First-principles data

We ran B3LYP-D4/C-PCM with 12 explicit outer waters on [Ag(NH3)(OH)](aq) (linear, singlet) and found that its average bond distance between silver and ammine nitrogen is 2.129 Å, its Ag–O(H) bond length (avg.) is 2.113 Å, its nHB donated to outer-shell waters is 1 and its number of HOH···solute hydrogen bonds from the outer waters is 3.
We ran B3LYP-D4/C-PCM with 12 explicit outer waters on [Ag(NH3)(H2O)]⁺ in aqueous solution (linear, singlet) and found that its average bond distance between silver and ammine nitrogen is 2.129 Å, its mean bond length ⟨Ag–Ow⟩ is 2.159 Å, its nHB donated to outer-shell waters is 4 and its number of HOH···solute hydrogen bonds from the outer waters is 1.